Computed values

harmonic transition-state theory on r2SCAN+rVV10//rev-vdW-DF2 predicts that the reaction (CH3)3CNH2* → CH3C(CH2)(CH3)NH2* + H* on Ir(111) precovered with 1.9 (EtCp) per nm² (1.61 nm² cell) (remark: the same calculation in rev-vdW-DF2 missed its lab check on clean surfaces' barriers; any barrier to entering the layer is left out; may be too fast, as any rise to the separated fragments isn't counted) has a decadic logarithm of the reactive sticking coefficient at 300 °C in the absence of blocking by the layer of 0.0.
harmonic transition-state theory on RPBE//rev-vdW-DF2 gives the elementary step RhH(CO)4* + * → Rh(CO)4* + H* on Rh(111) (remark: it probably has a faster way to split) a base-10 logarithm of the reactive sticking coefficient at 300 °C of 0.0.
harmonic transition-state theory on RPBE//rev-vdW-DF2 gives the dissociation of adsorbed Si2H6 into adsorbed SiH3SiH2 and H on F-covered, Si-terminated tetragonal WSi2(112) (16.9 F nm⁻²) (lateral cell area: 1.24 nm²) (remark: the layer has a lower arrangement that the search missed; the surface itself rearranges; counts from the reactant's rearranged layer; the top may be too high, as its layer is in a higher form than the reactant's; may include a further rebuilding of the surface) a decadic logarithm of the reactive sticking coefficient at 300 °C in the absence of blocking by the layer of -24.7.
harmonic transition-state theory on rev-vdW-DF2 gives HCHO* dissociation to HCO* and H* on the Mo(110) surface at a Cp precoverage of 2.3 nm⁻² (lateral cell area: 1.75 nm²) (remark: this method missed its lab check on clean surfaces' barriers; any barrier to entering the layer is left out) a decadic logarithm of the reactive sticking coefficient at 300 °C in the absence of blocking by the layer of 0.0.